Computed values

Task: estimate the r2SCAN ΔSCF on r2SCAN+rVV10 geometries result for a surface O atom (bonded to 2 Hf, and to Al of the adsorbate; level with the adsorbate-free surface's top heavy atom) beside intact adsorbed AlMe2(OiPr) on HfO₂(1̄11) (monoclinic, clean surface) (coverage 0.76 per nm²) (remark: its lab check passed, but had no case like this).
Answer: O 1s binding energy (referenced to the vacuum level of the adsorbate-free surface, calibrated to one measured line) 535.35 eV, XPS chemical shift of O 1s from the substrate component -0.14 eV, O 1s XPS shift due to initial-state effects, measured from the substrate's own peak -0.61 eV and final-state contribution to the O 1s core-level shift relative to the substrate peak 0.47 eV

Task: estimate the HSE06 ΔSCF on r2SCAN+rVV10 geometries result for an O atom (bonded to Ru, and to Ti of the surface; one of 2 alike) of intact adsorbed RuO4 on bare anatase TiO2(101) (coverage 0.86 per nm²) (remark: its lab check passed, but had no case like this; less sure, as electrons probably drifted into a level that the hole pulls down).
Answer: O 1s binding energy (referenced to the vacuum level of the adsorbate-free surface, calibrated to one measured line) 538.25 eV and XPS chemical shift of O 1s from the substrate component 2.61 eV

Q: What does HSE06 ΔSCF on r2SCAN+rVV10 geometries give for an O atom (in C5HF6O2; bonded to C, and to 2 Zn of the surface) of reacted hexafluoroacetylacetone (enol) (split into C5HF6O2 (on Zn) and H (on O)) on fluorinated wurtzite ZnO(101̄0) with 11.9 F per nm² (coverage 0.75 per nm²) (remark: its lab check passed, but had no case like this; the surface is metastable, as it has a lower form; other products may be lower)?
A: The O 1s binding energy (referenced to the vacuum level of the adsorbate-free surface, calibrated to one measured line) is 538.69 eV and the XPS chemical shift of O 1s from the substrate component is 1.44 eV.

Q: What does PBEsol ΔSCF on r2SCAN+rVV10 geometries give for a surface O atom (bonded to H and La, and to Ta of the adsorbate; donating an H bond to O; 0.3 Å above the adsorbate-free surface's top heavy atom) beside the adsorbed product of the step O-Ta(NMe2)4* + H2O → O-Ta(NMe2)3(OH)* + HNMe2 (earlier: Ta(NMe2)5 binds at O-H and loses NMe2 as HNMe2) on hydroxylated (0001) surface of hexagonal La₂O₃ with 10.0 OH groups per nm² (coverage 0.83 per nm²) (remark: its lab check passed, but had no case like this; one of several forms of this termination; the surface is metastable, as it has a lower form; the product may have lower forms; a little less sure, as it converged slowly)?
A: The O 1s binding energy (referenced to the vacuum level of the adsorbate-free surface, calibrated to one measured line) is 534.31 eV.

Task: estimate the HSE06 ΔSCF on r2SCAN+rVV10 geometries result for a surface O atom (bonded to H and Ta, and to Al of the adsorbate; 2.3 Å below the adsorbate-free surface's top heavy atom) beside the adsorbed product of the step O-H* + O-AlEt2* → (O)2AlEt* + C2H6 (earlier: AlEt3 monomer binds at O-H and loses Et as C2H6) on amorphous Ta₂O₅ bearing 4.7 OH groups per square nanometer (coverage 0.79 per nm²) (remark: its lab check passed, but had no case like this; one small patch, and a learned potential made the glass; the surface is metastable, as it has a lower form; the product may have lower forms).
Answer: O 1s binding energy (referenced to the vacuum level of the adsorbate-free surface, calibrated to one measured line) 537.10 eV and XPS chemical shift of O 1s from the substrate component 1.78 eV

Task: estimate the PBEsol ΔSCF on r2SCAN+rVV10 geometries result for a surface O atom (bonded to 2 Zr, and to Si of the adsorbate; level with the adsorbate-free surface's top heavy atom) beside the adsorbed product of the step O-H* + SiMe3(NMe2) → O-SiMe3* + HNMe2 on OH-terminated m-ZrO₂(001) (7.5 bridging OH nm⁻²) (coverage 0.93 per nm²) (remark: its lab check passed, but had no case like this; the product may have lower forms).
Answer: O 1s binding energy (referenced to the vacuum level of the adsorbate-free surface, calibrated to one measured line) 535.58 eV and XPS chemical shift of O 1s from the substrate component 0.45 eV

Task: estimate the HSE06 ΔSCF on r2SCAN+rVV10 geometries result for an O atom (in ClMoO2; bonded to Mo, and to Ga of the surface) of reacted MoO2Cl2 (split into ClMoO2 (on Ga and O) and Cl (on Ga)) on clean β-Ga₂O₃(010) surface (coverage 0.73 per nm²) (remark: its lab check passed, but had no case like this; the surface is metastable, as it has a lower form; other products may be lower).
Answer: O 1s binding energy (referenced to the vacuum level of the adsorbate-free surface, calibrated to one measured line) 537.04 eV and XPS chemical shift of O 1s from the substrate component 0.75 eV

Q: What does PBEsol ΔSCF on r2SCAN+rVV10 geometries give for a surface O atom (bonded to Si, and to Ga of the adsorbate; 0.3 Å below the adsorbate-free surface's top heavy atom) beside the adsorbed product of the step O-GaEt2* → O-Ga(CH2CH2)* + C2H6 (earlier: GaEt3 binds at O-H and loses Et as C2H6) on silanol-terminated SiO₂ (α-cristobalite, (101) face) with 4.9 single ≡Si–OH sites per nm² (coverage 0.61 per nm²) (remark: its lab check passed, but had no case like this; the product may have lower forms)?
A: The O 1s binding energy (referenced to the vacuum level of the adsorbate-free surface, calibrated to one measured line) is 536.86 eV and the XPS chemical shift of O 1s from the substrate component is -1.08 eV.

Task: estimate the RPBE ΔSCF on r2SCAN+rVV10 geometries result for an O atom (in C4O4W; bonded to C, and to W of the surface) of the adsorbed product of the step W(CO)5* → W(CO)4* + CO* (earlier: W(CO)6 dissociates at its bond to CO) on bare W(110) surface (coverage 0.88 per nm²) (remark: its lab check passed, but had no case like this; the product may have lower forms).
Answer: O 1s binding energy (referenced to the Fermi level, calibrated to one measured line) 530.76 eV

Q: What does PBEsol ΔSCF on r2SCAN+rVV10 geometries give for a surface O atom (bonded to H and 3 Al; 0.1 Å below the adsorbate-free surface's top heavy atom) beside the adsorbed product of the step NH3 → NH2* + H* (NH3 dissociates at a bond to H) on clean (0001) face of Al₂O₃ in the alpha phase (coverage 0.73 per nm²) (remark: the product may have lower forms)?
A: The O 1s binding energy (referenced to the vacuum level of the adsorbate-free surface, calibrated to one measured line) is 537.75 eV and the XPS chemical shift of O 1s from the substrate component is 2.29 eV.

Task: estimate the HSE06 ΔSCF on r2SCAN+rVV10 geometries result for an O atom (in HO2; bonded to O, and to 2 In of the surface) of the adsorbed product of the step OH* + H2O2 → OOH* + H2O on hydroxylated bixbyite In₂O₃(111) substrate with 3.4 × 10¹⁴ bridging OH groups/cm² (coverage 0.56 per nm²) (remark: the product may have lower forms; less sure, as electrons probably drifted into a level that the hole pulls down).
Answer: O 1s binding energy (referenced to the vacuum level of the adsorbate-free surface, calibrated to one measured line) 536.49 eV and XPS chemical shift of O 1s from the substrate component 2.66 eV

Q: What does PBEsol ΔSCF on r2SCAN+rVV10 geometries give for a surface O atom (bonded to H, and to Zn of the adsorbate; 0.7 Å below the adsorbate-free surface's top heavy atom) beside reacted ZnEt2 (split into C2H6OZn (with OH from the slab, on O) and C2H5 (on Ge)) on (OH + H)/Ge(100)-(2×1) (one pair per dimer, all OH on one side of the row) (coverage 0.78 per nm²) (remark: its lab check passed, but had no case like this; other products may be lower)?
A: The O 1s binding energy (referenced to the vacuum level of the adsorbate-free surface, calibrated to one measured line) is 535.25 eV.

Task: estimate the PBEsol ΔSCF on r2SCAN+rVV10 geometries result for an O atom (bonded to C and Si, and to Mo of the surface; one of 2 alike) of intact adsorbed SiPh(OMe)3 on bare Mo(110) surface (coverage 0.65 per nm²) (remark: its lab check passed, but had no case like this).
Answer: O 1s binding energy (referenced to the Fermi level, calibrated to one measured line) 533.34 eV

Q: What does RPBE ΔSCF on r2SCAN+rVV10 geometries give for a surface O atom (bonded to Ir, and to Nb of the adsorbate; 0.9 Å above the adsorbate-free surface's top heavy atom) beside reacted NbCl5 (split into Cl4Nb (on Ir and O) and Cl (on Ir)) on (111) surface of iridium with 25% of its fcc hollows occupied by oxygen in a 2×2 superstructure (coverage 0.98 per nm²) (remark: its lab check passed, but had no case like this; other products may be lower)?
A: The O 1s binding energy (referenced to the Fermi level, calibrated to one measured line) is 529.92 eV.

Task: estimate the r2SCAN ΔSCF on r2SCAN+rVV10 geometries result for a surface O atom (bonded to 2 H and Al; donating an H bond to O; level with the adsorbate-free surface's top heavy atom) beside intact adsorbed SiH2Cl2 on (3OH + H₂O)/AlN(0001) with one adsorbate on each top-layer Al (coverage 1.00 per nm²) (remark: its lab check passed, but had no case like this; the slab has an unscreened polarization field; the surface is metastable, as it has a lower form; the slab's own field lowers the top's lines by roughly 0.55 eV against the substrate's; at best metastable, as a reacted form is lower; a bond of the surface opens).
Answer: O 1s binding energy (referenced to the vacuum level of the adsorbate-free surface, calibrated to one measured line) 538.35 eV